Computed values

[HSE06] wurtzite ZnO, pair made of a N-for-O substitution and a Na-for-Zn substitution (N_O–Na_Zn), charge -1, spin 1/2, about C3v symmetry, nucleus: Zn with 1 N at 1.93 Å and 3 O at 1.98 to 2.01 Å, 1.93 Å from the atom with the most spin, mean of 3 alike (remark: the isotropic part lacks core polarization): zinc-67 hyperfine interaction along the principal axis of weakest coupling = -24.5 MHz, zinc-67 hyperfine interaction along the principal axis of intermediate coupling strength = -26.1 MHz, ⁶⁷Zn principal hyperfine coupling constant (largest in magnitude) = -31.8 MHz
[HSE06] InGaZnO4 (P2/m), W on Ga's site, Ga and Zn ordered in rows, charge +1, spin 1, about Cs symmetry, nucleus: Zn with 4 O at 1.95 to 2.03 Å, 3.24 Å from the atom with the most spin, mean of 2 alike (remark: the isotropic part lacks core polarization): zinc-67 hyperfine interaction along the principal axis of weakest coupling = 6.60 MHz, zinc-67 hyperfine interaction along the principal axis of intermediate coupling strength = 6.64 MHz, ⁶⁷Zn principal hyperfine coupling constant (largest in magnitude) = 7.15 MHz